Within r²SCAN, monoclinic SnZn5Au6 (No. 10) is found to have a shortest Au–Zn distance of 2.68 Å and a shortest Au–Sn distance of 2.88 Å.

Within r²SCAN, orthorhombic Ir2YCaGe4 (No. 71) is found to have a shortest Ir–Ge distance of 2.45 Å, a nearest-neighbour spacing d(Ge–Ge) of 2.46 Å, a shortest Ca–Ge distance of 2.93 Å and a shortest Y–Ir distance of 3.13 Å.

trigonal Rb3HoP2O8 (No. 164) was studied in r²SCAN, where its shortest P–O distance equals 1.51 Å, its shortest Ho–O distance equals 2.23 Å and its shortest Rb–O distance equals 2.72 Å.

monoclinic Cr2Tl2TeSe6 (No. 12) was studied in r2SCAN+rVV10, where its shortest Cr–Se distance equals 2.56 Å, its shortest Te–Se distance equals 2.76 Å and its shortest Tl–Se distance equals 3.21 Å.

Within r2SCAN+rVV10, C14H17N3O2 (P-1) is found to have a shortest H–O distance of 0.99 Å, a shortest H–N distance of 1.01 Å, a shortest C–H distance of 1.08 Å, a nearest-neighbour spacing d(C–C) of 1.21 Å, a shortest C–N distance of 1.34 Å and a shortest C–O distance of 1.43 Å.

Within r2SCAN+rVV10, monoclinic LaCa5Te6 (No. 12) is found to have a shortest Ca–Te distance of 3.14 Å and a shortest La–Te distance of 3.22 Å.

cubic AlRuCoFe (No. 216) was studied in r²SCAN, where its shortest Co–Al distance equals 2.53 Å, its shortest Fe–Co distance equals 2.53 Å and its shortest Fe–Ru distance equals 2.53 Å.

Within r²SCAN, tetragonal Ga7AuLa2 (No. 99) is found to have a nearest-neighbour spacing d(Ga–Ga) of 2.47 Å, a shortest Au–Ga distance of 2.51 Å and a shortest La–Ga distance of 3.33 Å.

Na2Y2HfSe6 (C2/m) was studied in r2SCAN+rVV10, where its shortest Hf–Se distance equals 2.69 Å, its shortest Y–Se distance equals 2.84 Å and its shortest Na–Se distance equals 2.96 Å.

Within r²SCAN, orthorhombic MgLaSi3 (No. 63) is found to have a nearest-neighbour spacing d(Si–Si) of 2.33 Å, a shortest Mg–Si distance of 2.67 Å and a shortest La–Si distance of 3.17 Å.

monoclinic NbLuEu2O6 (No. 14) was studied in r²SCAN, where its shortest Nb–O distance equals 2.01 Å, its shortest Lu–O distance equals 2.20 Å and its shortest Eu–O distance equals 2.45 Å.

Within r²SCAN, WAl2 (Cmcm) is found to have a nearest-neighbour spacing d(Al–Al) of 2.61 Å and a shortest W–Al distance of 2.63 Å.

Within r2SCAN+U+rVV10, cubic NiCaRb2Br6 (No. 225) is found to have a shortest Ni–Br distance of 2.55 Å, a shortest Ca–Br distance of 2.82 Å and a shortest Rb–Br distance of 3.80 Å.

CsK3Cu2P2 (Pm) was studied in r2SCAN+rVV10, where its shortest Cu–P distance equals 2.22 Å, its shortest K–P distance equals 3.32 Å, its shortest K–Cu distance equals 3.39 Å and its shortest Cs–K distance equals 3.43 Å.

Within r2SCAN+rVV10, triclinic C18H18Cu3N18Na2O6 (No. 2) is found to have a shortest C–H distance of 1.08 Å, a nearest-neighbour spacing d(N–N) of 1.15 Å, a shortest C–O distance of 1.25 Å, a nearest-neighbour spacing d(C–C) of 1.37 Å, a shortest Cu–O distance of 1.88 Å and a shortest Cu–N distance of 1.93 Å.

Within r2SCAN+U, monoclinic Au2NiGeO4 (No. 10) is found to have a shortest Ge–O distance of 1.86 Å, a shortest Ni–O distance of 2.05 Å and a shortest Au–O distance of 2.09 Å.

monoclinic Mn5CdCl12 (No. 12) was studied in r2SCAN+U+rVV10, where its shortest Mn–Cl distance equals 2.54 Å and its shortest Cd–Cl distance equals 2.63 Å.

Within r²SCAN, orthorhombic TiHfB3 (No. 63) is found to have a nearest-neighbour spacing d(B–B) of 1.75 Å, a shortest Ti–B distance of 2.41 Å and a shortest Hf–B distance of 2.45 Å.

triclinic Au2Cu13 (No. 2) was studied in r²SCAN, where its nearest-neighbour spacing d(Cu–Cu) equals 2.48 Å and its shortest Cu–Au distance equals 2.58 Å.

monoclinic ZnAu3Ti (No. 12) was studied in r²SCAN, where its shortest Au–Zn distance equals 2.68 Å and its shortest Ti–Au distance equals 2.78 Å.

Within r2SCAN+U, CeAsO4 (I41/amd) is found to have a shortest As–O distance of 1.69 Å and a shortest Ce–O distance of 2.43 Å.

Within r²SCAN, monoclinic TiEuO3Br (No. 12) is found to have a shortest Ti–O distance of 1.85 Å, a shortest Eu–O distance of 2.21 Å and a shortest Eu–Br distance of 3.05 Å.

Within r²SCAN, BaPt2Zn2 (I4/mmm) is found to have a shortest Pt–Zn distance of 2.58 Å and a shortest Ba–Pt distance of 3.37 Å.

Within r2SCAN+U, triclinic V3O5F (No. 2) is found to have a shortest V–O distance of 1.74 Å and a shortest V–F distance of 2.03 Å.

rhombohedral NiSr6Ba8 (No. 148) was studied in r²SCAN, where its shortest Ba–Ni distance equals 3.08 Å, its nearest-neighbour spacing d(Sr–Sr) equals 4.36 Å and its shortest Ba–Sr distance equals 4.42 Å.

Within r²SCAN, rhombohedral Ag7Mg2Ba3 (No. 166) is found to have a shortest Mg–Ag distance of 2.79 Å, a nearest-neighbour spacing d(Ag–Ag) of 2.94 Å, a shortest Ba–Ag distance of 3.53 Å and a shortest Ba–Mg distance of 3.54 Å.

MgPtSi2 (P21/m) was studied in r²SCAN, where its nearest-neighbour spacing d(Si–Si) equals 2.33 Å, its shortest Pt–Si distance equals 2.37 Å and its shortest Mg–Si distance equals 2.86 Å.

trigonal InKCl3 (No. 147) was studied in r2SCAN+rVV10, where its shortest In–Cl distance equals 2.46 Å and its shortest K–Cl distance equals 3.10 Å.

Within r²SCAN, rhombohedral Al2PtBa (No. 166) is found to have a shortest Pt–Al distance of 2.55 Å and a shortest Ba–Al distance of 3.58 Å.

Within r2SCAN+U, hexagonal Na3SmMn3O15As3 (No. 176) is found to have a shortest As–O distance of 1.66 Å, a shortest Mn–O distance of 1.89 Å, a shortest Na–O distance of 2.28 Å and a shortest Sm–O distance of 2.50 Å.

orthorhombic GaCr5 (No. 65) was studied in r²SCAN, where its nearest-neighbour spacing d(Cr–Cr) equals 2.50 Å and its shortest Cr–Ga distance equals 2.60 Å.

Within r²SCAN, Pd8SiTe2 (C2/m) is found to have a shortest Pd–Si distance of 2.48 Å and a shortest Pd–Te distance of 2.64 Å.